Computed values

Calculations on Ba2PrPaO6 in P2_1/c, monoclinic with r2SCAN shifted to the HSE06 gap yield a long-wavelength limit of the optical refractive index n∞ of 1.93, a high-frequency dielectric constant of 3.74, a 589 nm refractive index of 1.96, a Δn(λ → ∞) of 0.017, a Δn at 589 nm of 0.019 and a reciprocal dispersive power of 43.

Calculations on Pb3Bi2Se2S4 in R-3m, rhombohedral with r2SCAN+rVV10 shifted to the HSE06 gap yield a long-wavelength limit of the optical refractive index n∞ of 3.78, a high-frequency dielectric constant of 14.3, a 589 nm refractive index of 4.83, a Δn(λ → ∞) of 0.097, a Δn at 589 nm of 0.436 and a photon energy at which the direct absorption coefficient reaches 1 μm⁻¹ of 1.38 eV.

With r2SCAN+rVV10 shifted to the HSE06 gap, we obtain for CuC10N3H9Cl2 in C2 a long-wavelength limit of the optical refractive index n∞ of 1.86, a high-frequency dielectric constant of 3.44, a 589 nm refractive index of 1.93, a Δn(λ → ∞) of 0.427, a Δn at 589 nm of 0.481 and a photon energy at which the direct absorption coefficient reaches 1 μm⁻¹ of 2.41 eV.

Calculations on NiGa2Se4 in P1 with r2SCAN shifted to the HSE06 gap yield a long-wavelength limit of the optical refractive index n∞ of 2.72, a high-frequency dielectric constant of 7.41, a 589 nm refractive index of 3.59, a Δn(λ → ∞) of 0.108, a Δn at 589 nm of 0.454 and a photon energy at which the direct absorption coefficient reaches 1 μm⁻¹ of 1.97 eV.